Simulation summary

* bare tungsten(110), reaction HfCp(NMe2)3 → Hf(C5H5)(NMe2)2* + NMe2* (HfCp(NMe2)3 = (cyclopentadienyl)tris(dimethylamido)hafnium) at a full inhibitor layer of ethanol (bound by EtOH → C2H5O* + ½ H2; 6.7 per nm²), 1.48 nm² cell: r²SCAN+rVV10 (remark: not checked against measurements; from a constrained structure, not a true saddle; the inhibitors move aside, over an unknown barrier) transition-state energy (relative to the separated reactants) 4.43 eV, activation barrier (from the adsorbed state) 5.20 eV, shift of the transition-state energy by the inhibitor (inhibited less uninhibited surface, each at its best site) 7.40 eV
* methyl-functionalized amorphous SiO2 (model of SiOCH) with 2.8 Si-CH3/nm² and 1.4 OH/nm², reaction O-[C4H12NSi]* + Hf(NMe2)4 → O-Hf(NMe2)3* + [C4H12NSi]NMe2 (Hf(NMe2)4 = tetrakis(dimethylamido)hafnium) at a full inhibitor layer of bis(dimethylamino)dimethylsilane (bound by SiMe2(NMe2)2 + H* → SiC4H12N* + C2H7N; 0.7 per nm²), 1.45 nm² cell: r²SCAN+rVV10 (remark: not checked against measurements; one patch of a glass that a learned potential made; the slab may have a lower form) transition-state energy (relative to the separated reactants) 1.22 eV, activation barrier (from the adsorbed state) 2.03 eV, reaction energy (from the separated reactants to the adsorbed products) -0.76 eV, reaction energy (from the separated reactants to the separated products) -0.47 eV
* amorphous Al2O3 with 7.2 OH/nm², reaction O-H* + HfCpCl3 → O-Hf(C5H5)Cl2* + HCl (HfCpCl3 = trichloro(cyclopentadienyl)hafnium), 1.11 nm² cell: r²SCAN+rVV10 (remark: this method missed its lab check on barriers; a higher saddle may lie on the way; a lower path may exist; one patch of a glass that a learned potential made; other bonds change too; the slab has a lower form) transition-state energy (relative to the separated reactants) -0.92 eV
* bare Ru(0001), reaction HfCl4 → HfCl3* + Cl* at a full inhibitor layer of benzenethiol (bound by PhSH → C6H5* + S* + ½ H2; 1.9 per nm²), less one molecule per cell,, 1.57 nm² cell: rev-vdW-DF2//r²SCAN+rVV10 (remark: not checked against measurements) transition-state energy (relative to the separated reactants) -2.16 eV, activation barrier (from the adsorbed state) 0.20 eV, shift of the transition-state energy by the inhibitor (inhibited less uninhibited surface, each at its best site) 0.16 eV, reaction energy (from the separated reactants to the adsorbed products) -2.50 eV
* amorphous Si3N4 with 4.3 NH2 and 4.3 NH per nm², reaction N-H* + HfCl4 → N-HfCl3* + HCl at a full inhibitor layer of benzoic acid (bound by PhCOOH + NH2* → C7H5O2* + NH3; 4.3 per nm²), 1.16 nm² cell: ωB97M-V//r²SCAN+rVV10 (remark: not checked against measurements; from a constrained structure, not a true saddle; its edge-sharing tetrahedra may be unusually reactive; one patch of a glass that a learned potential made; the slab has a lower form) transition-state energy (relative to the separated reactants) 2.54 eV, activation barrier (from the adsorbed state) 3.03 eV, shift of the transition-state energy by the inhibitor (inhibited less uninhibited surface, each at its best site) 3.87 eV
* pristine TiN(100), reaction RuCp2 → C10H9Ru* + H* (by C-H scission, with the H going to the surface's N; RuCp2 = bis(cyclopentadienyl)ruthenium) at a full inhibitor layer of butanethiol (bound by BuSH → C4H9S* + ½ H2; 5.6 per nm²), less one molecule per cell,, 1.78 nm² cell: r²SCAN+rVV10 (remark: not checked against measurements; a higher saddle may lie on the way; an unconfirmed saddle; other bonds change too; the reference layer relaxed to a lower form) transition-state energy (relative to the separated reactants) 3.24 eV, activation barrier (from the adsorbed state) 3.78 eV, shift of the transition-state energy by the inhibitor (inhibited less uninhibited surface, each at its best site) 3.01 eV